At the r2SCAN+rVV10 level, Mo2S3Se (space group P2/m) (remark: doubtful: it includes the strain energy of another functional's geometry) shows an energy relative to the Pmm2 order of -1.570 meV/atom.